{"formula": "AlInSe₅", "sg": "#9", "xc": "r2SCAN+D3(BJ)", "conduction-band effective mass [m_e]": 0.36}
{"formula": "ZrGe2N4", "sg": "I-42d", "xc": "DFT (r2SCAN)", "conduction-band effective mass [m_e]": 0.72}
{"formula": "C₃GeSi", "sg": "#8", "xc": "DFT (r2SCAN)", "conduction-band effective mass [m_e]": 0.36}
{"formula": "Ga₃InS₂Se₂", "sg": "#8", "xc": "r2SCAN+D3(BJ)", "conduction-band effective mass [m_e]": 0.16}
{"formula": "Hf₄S₃Se₅", "sg": "#6", "xc": "AK13", "conduction-band effective mass [m_e]": 0.56}
{"formula": "O₄SiSn", "sg": "#216", "xc": "DFT (r2SCAN)", "conduction-band effective mass [m_e]": 0.51}
{"formula": "Ca₅MgSTe₅", "sg": "#8", "xc": "DFT (r2SCAN)", "remark": "doubtful", "conduction-band effective mass [m_e]": 0.39}
{"formula": "RbGaF3", "sg": "P-1", "xc": "DFT-PBEsol", "conduction-band effective mass [m_e]": 0.99}
{"formula": "GeLu₄O₁₄Sn₃", "sg": "#166", "xc": "DFT (r2SCAN)", "conduction-band effective mass [m_e]": 0.33}
{"formula": "Al₂B₃N₆Sc", "sg": "#157", "xc": "vdW-DF3-opt2", "conduction-band effective mass [m_e]": 0.86}
{"formula": "Ag₂AuRbSe₂", "sg": "#12", "xc": "vdW-DF", "remark": "doubtful: it relaxed to a cell whose proportions differ from the given one's by over 8%", "conduction-band effective mass [m_e]": 0.36}
{"formula": "AlClO", "sg": "#29", "case": "ultrathin sheet, 1 ML", "xc": "rVV10", "conduction-band effective mass [m_e]": 0.50}
{"formula": "AlO₆Sb₂Sc", "sg": "#160", "xc": "DFT (LDA)", "conduction-band effective mass [m_e]": 0.53}
{"formula": "Br₂S₂Zr", "sg": "#2", "xc": "rev-vdW-DF2", "remark": "doubtful", "conduction-band effective mass [m_e]": 2.38}
{"formula": "Fe2HfF8", "sg": "I-42m", "xc": "PBEsol+U", "conduction-band effective mass [m_e]": 1.72}
{"formula": "Cs3Na5Te8", "sg": "Cm", "xc": "DFT-PBEsol", "remark": "doubtful: the cells may differ in a second way, such as a distortion that only some of them made, so their differences needn't come from the stated change", "conduction-band effective mass [m_e]": 0.35}
{"formula": "As₅Fr₄Sb", "sg": "#8", "xc": "DFT (r2SCAN)", "conduction-band effective mass [m_e]": 0.49}
{"formula": "AcBrFI", "sg": "#160", "case": "ultrathin sheet, 1 ML", "xc": "r2SCAN+D3(BJ)", "conduction-band effective mass [m_e]": 0.60}
{"formula": "Fr3YLu2S6", "sg": "C2/m", "xc": "r2SCAN+SOC", "remark": "doubtful", "conduction-band effective mass [m_e]": 0.44}
{"formula": "AsBi₃Ir₄S₄", "sg": "#146", "xc": "DFT-PBEsol", "conduction-band effective mass [m_e]": 0.50}
{"formula": "S₄SnTe", "sg": "#31", "case": "ultrathin sheet, 1 ML", "xc": "rVV10", "conduction-band effective mass [m_e]": 0.46}
{"formula": "CaCuLaTe₃", "sg": "#11", "xc": "HSE03", "conduction-band effective mass [m_e]": 0.40}
{"formula": "Ga₅In₃S₄Se₄", "sg": "#6", "case": "ultrathin sheet, 1 ML", "xc": "HISS", "conduction-band effective mass [m_e]": 0.28}
{"formula": "CsKSSe", "sg": "P3m1", "xc": "DFT-PBEsol", "conduction-band effective mass [m_e]": 0.41}
{"formula": "GeSb2SeTe3", "sg": "Pm", "xc": "DFT (LDA)", "remark": "doubtful: the gap is so narrow that the bands may be inverted", "conduction-band effective mass [m_e]": 0.14}
{"formula": "AsIn₄P₃", "sg": "#156", "xc": "PBEsol+D3(BJ)", "remark": "doubtful: the gap is so narrow that the bands may be inverted", "conduction-band effective mass [m_e]": 0.03}
{"formula": "IrPTe", "sg": "Pca21", "xc": "DFT (LDA)", "conduction-band effective mass [m_e]": 0.60}
{"formula": "BiNaSr", "sg": "#189", "xc": "LAK", "conduction-band effective mass [m_e]": 0.06}
{"formula": "Pb2Cd2SnSe5", "sg": "R-3m", "xc": "DFT (LDA)", "remark": "doubtful: the gap is so narrow that the bands may be inverted", "conduction-band effective mass [m_e]": 0.18}
{"formula": "Li₆P₂SeTe₇", "sg": "#6", "xc": "DFT (r2SCAN)", "conduction-band effective mass [m_e]": 0.76}
{"formula": "NbO₅V", "sg": "#11", "xc": "DFT-PBEsol", "conduction-band effective mass [m_e]": 1.71}
{"formula": "Ag₃As₂Cs₂Rb", "sg": "#166", "xc": "WC", "conduction-band effective mass [m_e]": 0.38}